Computed values

According to r²SCAN+rVV10, CsAgAlF₆ in C2 has an average DOS within approximately ±0.2 eV of the Fermi level of 0.619 states/eV per atom.

According to r²SCAN+D3(BJ), Sn₂SSeTe₂ in P3m1 (biaxial ε_∥ = -2%, (0001) plane) has an average DOS within approximately ±0.2 eV of the Fermi level of 0.244 states/eV per atom, a total energy per atom referenced to zero strain of 7.714 meV atom⁻¹ and an avg. in-plane stress (+ = tension) of -2.113 GPa.

According to WC, CaCu5-type SrPt₅ (biaxial ε_∥ = -1.2%, (101̄0) plane) has an average DOS within approximately ±0.2 eV of the Fermi level of 0.596 states/eV per atom, a total energy per atom referenced to zero strain of 5.656 meV atom⁻¹ and an avg. in-plane stress (+ = tension) of -4.095 GPa.

According to OFR2, CsCl-type CoSi (+4.5% shear, axes [001] and [110]) has an average DOS within approximately ±0.2 eV of the Fermi level of 0.792 states/eV per atom, a Fermi-surface average of v_F of 2.352 10⁵ m/s, an electron spin polarization in an energy window around E_F of -67.48 %, a max. atomic spin moment m_s of 0.695 μ_B, a total energy per atom referenced to zero strain of 6.234 meV atom⁻¹ and a shearing stress of 4.115 GPa.

According to r²SCAN, ZrIr₂Zn in Fm3̄m (at the lattice parameters of ZrCu₂Zn) has an average DOS within approximately ±0.2 eV of the Fermi level of 0.086 states/eV per atom and a direction-averaged ρλ of 76.90 10⁻¹⁶ Ω m².

At the r²SCAN+D3(BJ) level, RhSn₂ in I4/mcm (biaxial ε_∥ = -1%, (001) plane) shows an average DOS within approximately ±0.2 eV of the Fermi level of 0.372 states/eV per atom, a total energy per atom referenced to zero strain of 3.076 meV atom⁻¹ and an avg. in-plane stress (+ = tension) of -2.531 GPa.

At the GGA-PBEsol level, Nb₅Ni in Cmmm (at a pressure of 5 GPa) shows an average DOS within approximately ±0.2 eV of the Fermi level of 0.954 states/eV per atom.

According to BEEF-vdW, HfSeTe in P-3m1 has an average DOS within approximately ±0.2 eV of the Fermi level of 0.241 states/eV per atom.

At the DFT-LDA level, SrCaZn in P4/nmm shows an average DOS within approximately ±0.2 eV of the Fermi level of 1.222 states/eV per atom.

At the PBEsol+U level, MgCuO₂ in Cmme (+3% [010] uniaxial strain, lateral dimensions fixed) shows an average DOS within approximately ±0.2 eV of the Fermi level of 0.256 states/eV per atom.

According to DFT-LDA, TiNiSi₄ in R3̄m has an average DOS within approximately ±0.2 eV of the Fermi level of 0.343 states/eV per atom.

At the DFT-LDA level, V₂Cr₃ in I4/mmm shows an average DOS within approximately ±0.2 eV of the Fermi level of 0.618 states/eV per atom.